r2SCAN+rVV10 gives MoTe2/PtTe2 bilayer an interlayer binding energy of 15.6 meV/Å², an interfacial distance of 3.86 angstrom and an interfacial dipole step ΔV of -0.109 eV.
r2SCAN+rVV10 gives In2Se3-tet/GaS bilayer an interlayer binding energy of 11.9 meV/Å², an interfacial distance of 3.54 angstrom and an interfacial dipole step ΔV of 0.0276 eV.
r2SCAN+rVV10 predicts that In2Se3-oct on PtO2 has an interlayer binding energy of 14.6 meV/Å², an interfacial distance of 3.00 angstrom and an interfacial dipole step ΔV of -0.144 eV.
r2SCAN+rVV10 predicts that HfS2/MgAl2S4 bilayer has an interlayer binding energy of 13.0 meV/Å², an interfacial distance of 3.38 angstrom and an interfacial dipole step ΔV of 0.0869 eV.